DFT results

[PBEsol] FePd3PtNi3 in P-4m2: mean atomic volume = 12.8 A^3/atom